PET-OMat-S (machine-learned potential) run on CuAl4 [I4/mmm] finished: ΔEf = -0.1 eV/atom
PET-MAD-S 1.6 (machine-learned potential) run on monoclinic SbB5N6 [Cm] (remark: doubtful: it includes the strain energy of another functional's geometry) finished: ΔEf = -1.0 eV/atom
WC run on rhombohedral tristrontium tungstate [R-3] (remark: doubtful: it includes the strain energy of another functional's geometry) finished: ΔEf = -2.8 eV/atom
PW91 run on Pb4GeSe3Te2 [Cm] (remark: doubtful: it includes the strain energy of another functional's geometry) finished: ΔEf = -0.4 eV/atom